Simulation summary

With r2SCAN+rVV10, we obtain for the reaction Al-O + H2 → Al-H + H-O of one molecule with one Al-O bond in amorphous LaAlO3 (at one 1.81 Å bond picked as typical, with the attacked Al bonded to 5 O, and the leaving O to 2 Al and 1 La at angles of 114° and 125° to the bond, with the molecule beside it, before it reacts) (remark: a learned potential made the glass; other bonds change too) a distance of the departing oxygen atom from the attacked aluminum atom of 1.81 angstrom, a distance between the attacked Al and the attacking H of the molecule of 2.23 angstrom, an interatomic distance between the reacting molecule's attacking H and the migrating H of 0.76 angstrom and an internuclear distance r from the migrating H to the leaving-group O of 3.06 angstrom.
With PBEsol on HSE06 geometries, we obtain for the Si-vacancy pair (Si(Ga)–V(Ga)) in zinc blende GaP (space group F-43m) (net charge 0, S = 1 spin state, roughly Cs-symmetric) a N↑ − N↓ summed over all Ga atoms of 0.24 electrons, a N↑ − N↓ summed over all P atoms of 1.76 electrons and a N↑ − N↓ summed over all Si atoms of 0.00 electrons.
With PBEsol ΔSCF on r2SCAN+rVV10 geometries, we obtain for a C atom (bonded to H and 2 C) of intact adsorbed pyrrole on bare (100)-oriented germanium surface with asymmetric dimers in a primitive (2×2) pattern (adsorbate coverage of 0.78 per nm²) (remark: less sure, as electrons probably drifted into a level that the hole pulls down) a C 1s binding energy (referenced to the vacuum level of the adsorbate-free surface, calibrated to one measured line) of 289.54 eV.
Calculations on the reaction Si-N + HCl → Si-Cl + H-N of one molecule with one Si-N bond in Si₄O₅N₂ in the amorphous state (a single 1.73 Å bond taken as typical, Si under attack has 2 Si–O and 2 Si–N bonds, leaving N bridges 3 Si with angles of 123° and 125° to the attacked bond) with r2SCAN on r2SCAN+rVV10 geometries (remark: not checked against measurements; a learned potential made the glass) yield an initial-state energy (molecule next to the bond) referenced to the free gas and the bare glass of 0.74 eV.
Calculations on an O atom (bonded to 2 In and 2 Zn; 3.90 Å from the defect) at interstitial H (charge +1; as a hydroxyl; nearest metals Zn at 2.4 Å, Zn at 2.4 Å, Zn at 2.5 Å, In at 2.7 Å and Zn at 2.7 Å) in amorphous ternary oxide containing indium and zinc in a mole ratio of 1 to 5 with r²SCAN (remark: not checked against measurements; a learned potential made the glass; without the cell's charged background, about 0.2 eV higher per unit of positive charge; with the core hole its sign may differ) yield an initial-state contribution to the O 1s binding energy shift from the average over O atoms in the defect-free film of 0.30 eV and an O 1s binding energy shift in the initial-state approximation, relative to the same atom without the defect of 0.17 eV.
Calculations on an O atom (bonded to 1 In, 2 Ga and 1 Zn; 3.07 Å from the defect) at interstitial H (charge +1; as a hydroxyl; nearest metals Ga at 2.4 Å, Ga at 2.4 Å, Zn at 2.6 Å, Zn at 2.7 Å and In at 2.8 Å) in amorphous oxide with a metal composition of In:Ga:Zn = 1:2:1 with LAK on r2SCAN geometries (remark: such values missed their lab check; a learned potential made the glass) yield an electric quadrupole coupling constant C_Q of the O-17 nucleus of 1.06 MHz.
Calculations on the gas-phase dissociation GeEt2Cl2 → GeEtCl2 + C2H5 with CCSD(T)//ωB97X-D3(BJ) (remark: not checked against measurements) yield a bond dissociation energy (BDE) at 0 K of 3.32 eV.
Calculations on a 4-atom Nb cluster on bare rutile TiO2(110) (unreacted with the surface) with HSE06+D3(BJ)//r2SCAN+rVV10 (remark: the same calculation in r2SCAN+rVV10 missed its lab check; rests on an intact structure that is metastable against reacting with the surface; the program warned about an electronic state; depends on the slab's thickness) yield a total energy difference, heaped or upright configuration minus flat-lying configuration of 2.26 eV.
Calculations on Hf on Al's site next to Zn on Al's site in α-Al2O3 (space group R-3c) (charge +1, spin 1/2, about C1 symmetry, nucleus: O with 4 Al at 1.86 to 1.99 Å, 2.4 Å from the atom with the most spin) with HSE (remark: HSE06, which gave the structure, may spread the hole too far) yield a site-projected net spin of p character (PAW sphere) of 0.077 electrons.
Calculations on the reaction Ir(CH2CHCHCH2)(Cp)* → Ir(cyclo[CCHCHCHCH])(CH2CHCHCH2)* + H* on Ir(111) precovered with 1.9 (Cp) per nm² (slab cell with a surface area of 1.61 nm²) with rev-vdW-DF2 (remark: this method missed its lab check on clean surfaces' barriers; the layer has a lower arrangement that the search missed) yield an activation energy from the adsorbed reactant of 0.33 eV.
With r2SCAN+rVV10 + harmonic transition-state theory on rescaled rev-vdW-DF2 geometries and vibrations, we obtain for inward hopping of O at the Ti (0001) facet (1.9 O nm⁻², initial state: lowest-energy site ≤ 2.15 Å deep, final state: lowest-energy site 2.15–4.3 Å deep) (remark: the same calculation in rev-vdW-DF2 missed its lab check; magnetic, but relaxed without spin; a lower route may have been missed) a log₁₀(k/s⁻¹) at 200 °C of -3.9, a log₁₀(k/s⁻¹) at 300 °C of -0.9 and a log₁₀(k/s⁻¹) at 400 °C of 1.2.
With r²SCAN, we obtain for a metal with a share of the trapped electrons at an O vacancy (charge 0) in low-density amorphous structure of InGaZnO₄ at 4.75 grams per cubic centimetre (remark: such values missed their lab check, which had only other elements; a learned potential made the glass; some sites aren't minima in HSE06; some sites include a lasting rearrangement of the glass) a site-averaged magnitude of C_Q for ¹¹⁵In (34 sites with In in that position) of 256 MHz, a minimum magnitude of the ¹¹⁵In quadrupolar coupling constant C_Q over 34 In sites of 112 MHz, a highest absolute value of C_Q(¹¹⁵In) across 34 sites occupied by indium of 445 MHz, a spread (1 s.d.) in the absolute value of the nuclear quadrupole coupling constant C_Q of ¹¹⁵In among 34 sites where the atom is indium of 87 MHz, a ¹¹⁵In NMR quadrupolar coupling magnitude abs(C_Q), averaged over the 16 sites with 3 In–O bonds each of 289 MHz and a ¹¹⁵In NMR quadrupolar coupling magnitude abs(C_Q), averaged over the 16 sites with 4 In–O bonds each of 223 MHz.